[HSE06] NpGaBaO₆ in P312, No. 149: computed smallest direct gap = 2.96 eV, computed energy gap including spin-orbit interaction = 2.62 eV, computed minimum direct band gap with spin-orbit coupling = 2.67 eV
[r2SCAN] Al₂Co₃Sc in P3̄m1, No. 164: scandium 3d density of states at the Fermi energy per eV per scandium atom = 0.21, cobalt 3d density of states at the Fermi energy per eV per cobalt atom = 0.43, aluminum 3p density of states at the Fermi energy per eV per aluminum atom = 0.17
[r2SCAN] Ni5PtZn6 in Cmmm: reflectivity for light of wavelength 450 nm = 46 %, reflectivity for light of wavelength 550 nm = 57 %, reflectivity for light of wavelength 633 nm = 61 %, reflectivity for light of wavelength 650 nm = 61 %
[r2SCAN] Zn₁₁RhLa in C2/m, No. 12: lanthanum 5d density of states at the Fermi energy per eV per lanthanum atom = 0.98, lanthanum 4f density of states at the Fermi energy per eV per lanthanum atom = 0.080, rhodium 4d density of states at the Fermi energy per eV per rhodium atom = 0.56, zinc 3d density of states at the Fermi energy per eV per zinc atom = 0.008